Computed values

crystal, case, functional, remark, result
gaseous FeI3, name: iron triiodide, binary-encounter-Bethe (BEB) theory on G0W0 levels//ωB97X-D3(BJ), not checked against measurements, total electron-impact ionization cross section at 10 eV 0.134 Å²; total electron-impact ionization cross section at 12 eV 2.14 Å²; total electron-impact ionization cross section at 15 eV 5.84 Å²; total electron-impact ionization cross section at 20 eV 10.6 Å²; total electron-impact ionization cross section at 30 eV 16.1 Å²; total electron-impact ionization cross section at 50 eV 19.3 Å²
gaseous MoHF2, name: difluorohydridomolybdenum, binary-encounter-Bethe (BEB) theory on Hartree-Fock orbitals with an ωB97M-V threshold, not checked against measurements, total electron-impact ionization cross section at 10 eV 0.0256 Å²; total electron-impact ionization cross section at 12 eV 0.163 Å²
gaseous Mo(NH2)3, name: triamidomolybdenum, binary-encounter-Bethe (BEB) theory on G0W0 levels//ωB97X-D3(BJ), not checked against measurements, total electron-impact ionization cross section at 10 eV 0.741 Å²; total electron-impact ionization cross section at 12 eV 2.04 Å²; total electron-impact ionization cross section at 15 eV 4.06 Å²; total electron-impact ionization cross section at 20 eV 7.40 Å²; total electron-impact ionization cross section at 30 eV 11.6 Å²; total electron-impact ionization cross section at 50 eV 14.9 Å²
gaseous SiF3(iPr-amd), "name: (N,N'-diisopropylacetamidinato)trifluorosilane", binary-encounter-Bethe (BEB) theory on G0W0 levels//ωB97X-D3(BJ), not checked against measurements, total electron-impact ionization cross section at 10 eV 0.152 Å²; total electron-impact ionization cross section at 12 eV 0.475 Å²; total electron-impact ionization cross section at 15 eV 2.36 Å²; total electron-impact ionization cross section at 20 eV 8.53 Å²; total electron-impact ionization cross section at 30 eV 18.7 Å²; total electron-impact ionization cross section at 50 eV 28.1 Å²
gaseous Si(OEt)2, name: diethoxosilicon, binary-encounter-Bethe (BEB) theory on G0W0 levels//ωB97X-D3(BJ), not checked against measurements, total electron-impact ionization cross section at 10 eV 0.139 Å²; total electron-impact ionization cross section at 12 eV 0.655 Å²; total electron-impact ionization cross section at 15 eV 2.33 Å²; total electron-impact ionization cross section at 20 eV 6.24 Å²; total electron-impact ionization cross section at 30 eV 12.1 Å²; total electron-impact ionization cross section at 50 eV 17.1 Å²
gaseous S(OiPr)2, name: diisopropoxosulfur, binary-encounter-Bethe (BEB) theory on G0W0 levels//ωB97X-D3(BJ), not checked against measurements, total electron-impact ionization cross section at 10 eV 0.282 Å²; total electron-impact ionization cross section at 12 eV 0.857 Å²; total electron-impact ionization cross section at 15 eV 2.93 Å²; total electron-impact ionization cross section at 20 eV 8.20 Å²; total electron-impact ionization cross section at 30 eV 16.1 Å²; total electron-impact ionization cross section at 50 eV 22.8 Å²
gaseous RuH2F, name: fluorodihydridoruthenium, binary-encounter-Bethe (BEB) theory on G0W0 levels//ωB97X-D3(BJ), "not checked against measurements; a species has a lower, rearranged form", total electron-impact ionization cross section at 10 eV 0.0539 Å²; total electron-impact ionization cross section at 12 eV 0.464 Å²; total electron-impact ionization cross section at 15 eV 1.49 Å²; total electron-impact ionization cross section at 20 eV 3.39 Å²; total electron-impact ionization cross section at 30 eV 5.79 Å²; total electron-impact ionization cross section at 50 eV 7.70 Å²
gaseous NiCl(NH2), name: amidochloronickel, binary-encounter-Bethe (BEB) theory on Hartree-Fock orbitals with an ωB97M-V threshold, not checked against measurements; its ionization threshold is unsure, total electron-impact ionization cross section at 10 eV 0.0137 Å²; total electron-impact ionization cross section at 12 eV 0.210 Å²